Calculated properties

Within DFT (PBEsol), CsAgAsCl6 (space group C2, #5) (-0.5% uniaxial strain parallel to [001]) (remark: doubtful: the average over energy may be far from the value at the Fermi level itself, and can even change the other way) is found to have a density of states within about 0.2 eV of the Fermi level of 0.571 states/eV per atom. Within r2SCAN meta-GGA, FeCo4 (space group R-3m) (on the lattice of IrCo4) (remark: without LO-TO splitting) is found to have a highest zone-center phonon of 276 cm-1.